Formula; Case; Theory; Remark; Result
a-GaZnO (Ga:Zn = 1:5); "O atom (neighbours Zn at 1.93 Å (which has 4 O), Zn at 1.98 Å (4 O), Zn at 1.99 Å (3 O), Zn at 2.23 Å (4 O); 3.94 Å from the defect) at an O vacancy (charge +2; the missing O was bonded to 4 Zn; nearest metals Zn at 2.0 Å, Zn at 2.2 Å, Zn at 2.6 Å, Zn at 2.9 Å and Zn at 3.3 Å)"; r2SCAN; "such values missed their lab check; a learned potential made the glass"; "NQCC C_Q for ¹⁷O -2.09 MHz; asymmetry parameter η of the electric field gradient tensor 0.57"
In-Ga-Zn oxide (amorphous, 1:1:2 metal atomic ratio); "O atom (bonded to 3 In and 1 Zn; 2.86 Å from the defect) at an O vacancy (charge +2; the missing O was bonded to 2 In and 2 Zn; nearest metals Zn at 1.8 Å, In at 2.3 Å, In at 2.3 Å, Zn at 2.8 Å and Ga at 3.3 Å)"; LAK on r2SCAN geometries; "such values missed their lab check; a learned potential made the glass"; NQCC C_Q for ¹⁷O -2.07 MHz
a-InZnO (In:Zn = 2:1); O atom (bonded to 2 In and 2 Zn at 1.99 to 2.22 Å), non-defective cell, melt-quench realization 4; r2SCAN with semicore states; "such values missed their lab check; a learned potential made the glass"; NQCC C_Q for ¹⁷O 2.08 MHz
amorphous In2O3; O atom (bonded to 4 In at 2.06 to 2.39 Å), defect-free, quenched sample 6; r2SCAN with semicore states; "such values missed their lab check; a learned potential made the glass"; NQCC C_Q for ¹⁷O -1.63 MHz
In-Ga-Zn oxide (amorphous, 1:4:1 metal atomic ratio); O atom (bonded to 2 Ga and 1 Zn at 1.84 to 2.03 Å), non-defective cell, melt-quench realization 8; LAK on r2SCAN geometries; "such values missed their lab check; a learned potential made the glass"; NQCC C_Q for ¹⁷O 3.61 MHz
In-Ga-Zn oxide (amorphous, 4:1:1 metal atomic ratio); "O atom (bonded to 2 In and 1 Ga; 2.55 Å from the defect) at interstitial H (charge -1; as H on metal; nearest metals Ga at 1.6 Å, In at 2.0 Å, In at 3.1 Å, In at 3.3 Å and In at 3.4 Å)"; LAK on r2SCAN geometries; "such values missed their lab check; a learned potential made the glass; usually not the lowest form at this charge; includes a lasting rearrangement of the glass"; NQCC C_Q for ¹⁷O 4.66 MHz
a-GaZnO (Ga:Zn = 1:2); "O atom (bonded to 2 Ga and 1 Zn; 2.75 Å from the defect) at an O vacancy holding one H (charge -1; as H on metal; the missing O was bonded to 1 Ga and 3 Zn; nearest metals Zn at 1.8 Å, Zn at 1.9 Å, Zn at 1.9 Å, Ga at 2.3 Å and Zn at 3.2 Å)"; r2SCAN; "such values missed their lab check; a learned potential made the glass; metals trap two of the electrons, and in HSE06 such forms are almost never as stable as charge +1"; "NQCC C_Q for ¹⁷O 5.39 MHz; asymmetry parameter η of the electric field gradient tensor 0.84"
a-InZnO (In:Zn = 1:2); "O atom (bonded to 2 In and 2 Zn; to 2 In and 3 Zn without the defect; 2.95 Å from the defect) at interstitial H (charge +1; as a hydroxyl; nearest metals Zn at 2.2 Å, In at 2.5 Å, In at 2.7 Å, Zn at 2.8 Å and Zn at 2.9 Å)"; r2SCAN; "such values missed their lab check; a learned potential made the glass"; "NQCC C_Q for ¹⁷O 3.16 MHz; asymmetry parameter η of the electric field gradient tensor 0.89"
amorphous In-Zn oxide (In:Zn = 1:5); "O atom (bonded to 4 Zn; 2.66 Å from the defect) at interstitial H (charge -1; as a hydroxyl; nearest metals Zn at 2.4 Å, Zn at 2.4 Å, Zn at 2.5 Å, Zn at 2.6 Å and Zn at 2.6 Å)"; LAK on r2SCAN geometries; "such values missed their lab check; a learned potential made the glass; it may ionize in a larger cell; metals trap two of the electrons, and in HSE06 such forms are almost never as stable as charge +1; includes a lasting rearrangement of the glass"; NQCC C_Q for ¹⁷O -1.59 MHz
In-Ga-Zn oxide (amorphous, 2:1:3 metal atomic ratio); "O atom (bonded to 2 In and 2 Zn; 2.93 Å from the defect) at two interstitial H from a split H2 (charge 0; as one H on metal and a hydroxyl; the metals nearest to either H are Zn at 1.7 Å, Zn at 1.8 Å, Zn at 2.2 Å, In at 2.6 Å and In at 2.8 Å)"; r2SCAN; "such values missed their lab check; a learned potential made the glass"; "NQCC C_Q for ¹⁷O 1.26 MHz; asymmetry parameter η of the electric field gradient tensor 0.45"
In-Ga-Zn oxide (amorphous, 5:1:6 metal atomic ratio); O atom (bonded to 1 In and 3 Zn at 1.93 to 2.15 Å), non-defective cell, melt-quench realization 6; LAK on r2SCAN geometries; "such values missed their lab check; a learned potential made the glass"; NQCC C_Q for ¹⁷O -1.64 MHz
amorphous In-Ga-Zn oxide (In:Ga:Zn = 2:3:1); "O atom (bonded to 2 In and 1 Ga; 2.67 Å from the defect) at an O vacancy holding two H (charge 0; as two H on metals; the missing O was bonded to 1 In and 2 Ga; nearest metals In at 1.9 Å, Ga at 2.0 Å, Ga at 2.5 Å, Ga at 3.2 Å and Ga at 3.6 Å)"; HSE06 on r2SCAN geometries; "such values missed their lab check; a learned potential made the glass; includes a lasting rearrangement of the glass"; NQCC C_Q for ¹⁷O 4.74 MHz
a-InGaO (In:Ga = 1:1); "O atom (bonded to 2 In and 1 Ga; 3.31 Å from the defect) at an O vacancy with one H 3.4 Å away (charge -1; as H on metal; the missing O was bonded to 3 In and 1 Ga; the metals nearest to the vacant site are In at 1.5 Å, In at 2.0 Å, Ga at 2.2 Å, In at 3.3 Å and Ga at 3.6 Å)"; r2SCAN; "such values missed their lab check; a learned potential made the glass; metals trap two of the electrons, and in HSE06 such forms are almost never as stable as charge +1"; "NQCC C_Q for ¹⁷O 4.82 MHz; asymmetry parameter η of the electric field gradient tensor 0.58"
In-Ga-Zn oxide (amorphous, 3:1:1 metal atomic ratio); "O atom (bonded to 2 In and 1 Ga; 2.80 Å from the defect) at an O vacancy holding one H (charge +1; as H on metal; the missing O was bonded to 3 In and 1 Zn; nearest metals In at 2.1 Å, In at 2.2 Å, Zn at 2.2 Å, In at 2.4 Å and Ga at 2.9 Å)"; HSE06 on r2SCAN geometries; "such values missed their lab check; a learned potential made the glass"; NQCC C_Q for ¹⁷O 6.12 MHz
a-InZnO (In:Zn = 5:1); "O atom (bonded to 4 In; 3.53 Å from the defect) at an O vacancy (charge +2; the missing O was bonded to 3 In; nearest metals In at 2.5 Å, In at 2.6 Å, In at 2.6 Å, In at 3.4 Å and In at 3.4 Å)"; HSE06 on r2SCAN geometries; "such values missed their lab check; a learned potential made the glass; the sign means little, as η is near 1"; NQCC C_Q for ¹⁷O 2.64 MHz
a-InGaZnO₄ obtained at a quenching rate of 3 K ps⁻¹; "O atom (bonded to 2 In and 2 Zn; 3.73 Å from the defect) at an O vacancy with one H 2.2 Å away (charge -1; as H on metal; the missing O was bonded to 2 Ga and 1 Zn; the metals nearest to the vacant site are Ga at 1.6 Å, Ga at 1.6 Å, Zn at 2.1 Å, Ga at 3.2 Å and Zn at 3.4 Å)"; r2SCAN; "such values missed their lab check; a learned potential made the glass; metals trap two of the electrons, and in HSE06 such forms are almost never as stable as charge +1"; "NQCC C_Q for ¹⁷O -1.53 MHz; asymmetry parameter η of the electric field gradient tensor 0.05"